DFT results

TiCuAl$_4$ (space group #139), $\mathrm{Hf_{Ti}}$, 1 in 4
functional: DFT (LDA)
DOS near E$_F$ (about ±0.4 eV): 0.804 states/eV per atom